formula	space group	system	functional	remark	result
Mo3V2	R-3m, rhombohedral	-	HSE06	-	lowest optical-branch frequency at the BZ center (negative for an imaginary mode) 215.1 cm-1
Zn5CdS5Se	P3m1, trigonal	-	PBEsol	-	mh* (harmonic average over directions) 0.405 mₑ; G_VRH 29.30 GPa; E_Hill 77.43 GPa; c11 112.3 GPa; c12 54.87 GPa
Al9Y2Sr	R-3m, rhombohedral	-	LDA	-	density of electronic states g(E) within roughly 0.4 eV on either side of the Fermi level 0.460 states/eV per atom
AlYOSe2	P4/nmm, tetragonal	-	r2SCAN	without LO-TO splitting	ω_max(Γ) 537 cm-1
LiRbS	P-6m2, hexagonal	-	HSE06	-	theoretical E_gap 3.49 eV
PtNiRh4La2B2	I4/mmm, tetragonal	-	HSE06	without LO-TO splitting	ω_max(Γ) 607 cm-1
In2Rh2LaB	P4/mmm, tetragonal	-	PET-OMat-S (machine-learned potential)	-	E_f -0.48 eV/atom
Zn2CaGeSi	I-4m2, tetragonal	-	GAM	-	E_f 0.09 eV/atom
BiHgLiF6	P3, trigonal	-0.5% uniaxial strain along [0001]	HISS	-	theoretical minimum vertical band gap 6.298 eV
ZnMg3Se2Te2	Amm2, orthorhombic	-	r²SCAN+rVV10	-	mean atomic volume 28.4 Å³/atom
ReBa2H7	Cm, monoclinic	-	r2SCAN	-	theoretical E_gap 1.72 eV
Sn3TiSe8	P2/m, monoclinic	+3.6% uniaxial strain along [100]	HSE06+D3(BJ)	-	theoretical E_gap 0.00 eV